Simulation summary

r²SCAN and r²SCAN+rVV10 run on Hf3Ba4S10 in I4/mmm finished: static permittivity = 43.2
r²SCAN and HSE06 run on CuLa4O7 in C2/m finished: static permittivity = 22.3